Computed values

According to PET-MAD-S 1.6 (machine-learned potential), ordered Hf0.25Zr0.5Ti0.25O2 (space group Pm) (+1.2% [100] uniaxial strain) has an energy relative to the unstrained structure of 0.319 meV per atom and a σ_uniaxial (tensile > 0) of 0.458 GPa.

According to GFN1-xTB (tight binding), ordered In0.25Ga0.75N (space group Amm2) (biaxial ε∥ = -1.5%, (010) plane) has a volume of 14 Å³ per atom.

At the vdW-DF-C09 level, epsilon-FeSi-type NiSi shows a DOS near EF (about ±0.2 eV) of 0.331 states/eV per atom.

According to PBE, Fe3MoLi4P4 (space group Amm2) (biaxial ε∥ = -3%, (100) plane) has a DOS near EF (about ±0.4 eV) of 0.501 states/eV per atom, a degree of spin polarisation around EF of -30.67 %, a maximum local spin moment of 1.350 Bohr magnetons and a direction-averaged in-plane stress σip (positive for tension) of -4.710 GPa.

According to PBEsol, ScBiO3 (space group R3m) has a unit-cell parameter a of 5.809 Å, a unit-cell edge length c of 7.392 Å, a ρ of 6.962 g/cm^3 and a mean nearest-neighbor separation of 2.046 Å.

According to HSE06, Mg4SSeTe2 (space group P-42m) has a theoretical smallest valence-to-conduction band gap at the same k-point of 2.716 eV.

At the PBE level, a sheet of WSeTe shows a harmonic average of the effective mass of holes over crystal directions of 0.523 m0 and an average in-plane Young's modulus of the sheet of 100.6 N/m.

At the PBEsol level, BiCuCoAg (space group P3m1) shows a magnetization M of 0.2 Bohr magnetons per atom.